compound; functional; remark; result
ScPd₃ (100) [Pm3̄m]/TmNiSb (100) [F4̄3m] contact; r2SCAN+rVV10 with HSE06 band edges; "this method failed a lab check: a barrier's change between two metals on one substrate; 4f levels left out"; "n-SBH 0.253 eV; p-SBH 0.130 eV"
ZrTe (101̄1) [P6̄m2]/Ta₃N₅ (001) [Cmcm] contact; r2SCAN+rVV10 with HSE06 band edges; this method failed a lab check: a barrier's change between two metals on one substrate; "n-SBH 0.0801 eV; p-SBH 2.16 eV"
P63/mcm Ta5N6(10-10) on P4/nmm Ba2OTe(001); r2SCAN+rVV10 with HSE06 band edges; this method failed a lab check: a barrier's change between two metals on one substrate; "n-SBH 0.965 eV; p-SBH 1.45 eV"
Pd (111)–LiCl (110) interface; r2SCAN+rVV10; -; vertical distance across the interface 2.45 Å
PtSi (101) [Pnma] on a CaGa₄O₇ (110) [C2/c] substrate; r2SCAN+rVV10; -; "shortest interatomic distance across the interface 1.66 Å; interface dipole Δ 0.942 eV"
Fm-3m Au(111) on Pm-3m LaAlO3(110); r2SCAN+rVV10; -; "shortest interatomic distance across the interface 2.27 Å; interface dipole Δ 0.920 eV"
RbMnF₃ (100) [Pm3̄m] on a MgO (100) [Fm3̄m] substrate; r2SCAN+rVV10; -; "separation work 1.55 J m-2; shortest interatomic distance across the interface 2.11 Å; interface dipole Δ -0.0354 eV"
Pnma YCuS2(100) on P-4m2 AlInAs2(100) [zincblende (110)]; r2SCAN+rVV10; -; "separation work 0.448 J m-2; shortest interatomic distance across the interface 2.29 Å; interface dipole Δ -0.291 eV"
In₀.₅₆₂₅Al₀.₂₅Ga₀.₁₈₇₅As/InAsP (75% P) interface (substrate: InP(110)); HSE06 + SOC; -; "conduction band offset ΔEc (positive if lower in In₀.₅₆₂₅Al₀.₂₅Ga₀.₁₈₇₅As) -0.0198 eV; valence band offset ΔEv (positive if lower in InAs₀.₂₅P₀.₇₅) 0.149 eV; calculated band gap Eg of In₀.₅₆₂₅Al₀.₂₅Ga₀.₁₈₇₅As 0.985 eV; calculated band gap Eg of InAs₀.₂₅P₀.₇₅ 1.11 eV"
ZrSi (010) [Cmcm] on a CsH (110) [Fm3̄m] substrate; r2SCAN+rVV10; -; "shortest interatomic distance across the interface 1.55 Å; interface dipole Δ 3.39 eV"
P63/mmc WSe2(0001) on P-3m1 SnSe2(0001); r2SCAN+rVV10; -; "separation work 0.272 J m-2; shortest interatomic distance across the interface 3.59 Å; interface dipole Δ -0.348 eV"
I4/mmm KAgO(110) on P63/mmc MoTe2(0001); r2SCAN+rVV10; -; "separation work 0.318 J m-2; shortest interatomic distance across the interface 3.48 Å; interface dipole Δ -0.853 eV"
monolayer phosphorene on Nb2CS2; r2SCAN+rVV10; -; "Wad (unrelaxed) 0.339 J m-2; out-of-plane spacing between the 2D layer and the electrode 3.30 Å; contact work function 5.78 eV; vacuum level change (sheet-covered minus bare surface) -0.537 eV"
ZnTe (110) [F4̄3m] on a MgH₂ (110) [P4₂/mnm] substrate; r2SCAN+rVV10; -; "separation work 0.340 J m-2; shortest interatomic distance across the interface 1.71 Å; interface dipole Δ 0.678 eV"
InGa₃N₄ (010) [Cm] [wurtzite (11-20)]/BiOBr (001) [P4/nmm] heterojunction; r2SCAN+rVV10 with HSE06 band edges; -; "valence band offset ΔEv (positive if lower in BiOBr) 2.20 eV; conduction band offset ΔEc (positive if lower in BiOBr) 1.60 eV"
Cmcm VB(001) on P42/nmc ZrO2(100), fit 2; r2SCAN+rVV10 with HSE06 band edges; this method failed a lab check: a barrier's change between two metals on one substrate; "n-SBH 1.37 eV; p-SBH 4.32 eV"